DFT results

When chalcopyrite AgInS$_2$(110) (4.1 Å thick) is calculated with GGA-PBEsol, the mean distance to the closest neighbouring atom is 2.411 Å, the slab thickness d between the centres of the outermost atoms is 2.979 Å and the shortest interatomic distance is 2.398 Å.
When the (11-20) surface of AuCuSn2 [P-3m1] (6.3 Å film) is calculated with GGA-PBEsol, the mean distance to the closest neighbouring atom is 2.645 Å, the slab thickness d between the centres of the outermost atoms is 4.239 Å and the shortest interatomic distance is 2.606 Å.
When cubic NbC(110) [F$\bar{4}$3m] (3.4 Å thick) is calculated with GGA-PBE, the mean distance to the closest neighbouring atom is 2.013 Å, the slab thickness d between the centres of the outermost atoms is 1.742 Å and the shortest interatomic distance is 2.013 Å.
We ran GGA-PBEsol on the (0001) surface of α-quartz GeO2 [P3121] (5.7 Å film) and found that its mean distance to the closest neighbouring atom is 1.701 Å, its slab thickness d between the centres of the outermost atoms is 4.824 Å and its shortest interatomic distance is 1.632 Å.
When fcc In(001) (7.2 Å thick) is calculated with GGA-PBE, the mean distance to the closest neighbouring atom is 3.345 Å, the slab thickness d between the centres of the outermost atoms is 4.672 Å and the shortest interatomic distance is 3.345 Å.
We ran PBE+D3(BJ) on a sheet of VOCl [Pmmn] (2 layers) and found that its mean distance to the closest neighbouring atom is 2.081 Å, its vertical distance between the top and bottom atoms is 13.06 Å and its mean spacing of neighbouring layers is 7.863 Å.
We ran PBE+D3(BJ) on a two-dimensional crystal of hexagonal TaSe$_2$ [P6$_3$/mmc] (1-layer) and found that its mean distance to the closest neighbouring atom is 2.600 Å, its vertical distance between the top and bottom atoms is 3.361 Å and its unit-cell edge length a is 3.437 Å.
We ran r2SCAN+D3(BJ) on a two-dimensional crystal of monoclinic AgP$_2$SbSe$_6$ [C2] (1-layer) and found that its mean distance to the closest neighbouring atom is 2.326 Å, its vertical distance between the top and bottom atoms is 3.565 Å and its unit-cell edge length a is 6.613 Å.
When a sheet of WMoTe4 [Cm] (1 layer) is calculated with PBE+D3(BJ), the mean distance to the closest neighbouring atom is 2.721 Å, the vertical distance between the top and bottom atoms is 3.641 Å, the unit-cell edge length a is 3.508 Å and the cell parameter along the b axis is 6.077 Å.
When a two-dimensional crystal of monoclinic InTeI [P2$_1$/c] (1-layer) is calculated with r2SCAN+D3(BJ), the mean distance to the closest neighbouring atom is 2.891 Å, the vertical distance between the top and bottom atoms is 3.815 Å, the unit-cell edge length a is 7.720 Å and the cell parameter along the b axis is 8.129 Å.
We ran r²SCAN on the (100) surface of TiSi [Cmmm] (7.2 Å film) and found that its mean distance to the closest neighbouring atom is 2.630 Å, its slab thickness d between the centres of the outermost atoms is 5.518 Å and its shortest interatomic distance is 2.597 Å.
When the (010) surface of Nb2AsP [Imm2] (6.9 Å film) is calculated with GGA-PBE, the mean distance to the closest neighbouring atom is 2.515 Å, the slab thickness d between the centres of the outermost atoms is 5.612 Å and the shortest interatomic distance is 2.470 Å.
When orthorhombic LaSi(100) [Cmcm] (11.5 Å thick) is calculated with GGA-PBE, the mean distance to the closest neighbouring atom is 2.778 Å, the slab thickness d between the centres of the outermost atoms is 8.964 Å and the shortest interatomic distance is 2.402 Å.
We ran GGA-PBEsol on orthorhombic VNbS$_4$(100) [Cmmm] (4.1 Å thick) and found that its mean distance to the closest neighbouring atom is 2.326 Å, its slab thickness d between the centres of the outermost atoms is 3.226 Å and its shortest interatomic distance is 2.278 Å.
When L21 LaCu$_2$In(110) (9.6 Å thick) is calculated with GGA-PBEsol, the mean distance to the closest neighbouring atom is 2.772 Å, the slab thickness d between the centres of the outermost atoms is 8.021 Å and the shortest interatomic distance is 2.719 Å.
When monoclinic Au$_3$CuSn$_4$(100) [C2/m] (11.0 Å thick) is calculated with GGA-PBE, the mean distance to the closest neighbouring atom is 2.691 Å, the slab thickness d between the centres of the outermost atoms is 10.38 Å and the shortest interatomic distance is 2.611 Å.